Task: estimate the a dielectric-dependent hybrid+SOC result for Ba0.5Pb0.5SnO3/NaTaO3 on KTa0.75Nb0.25O3(001) (remark: this method failed a lab check: barrier for electrons).
Answer: conduction-band edge of NaTaO3 above that of Ba0.5Pb0.5SnO3 0.606 eV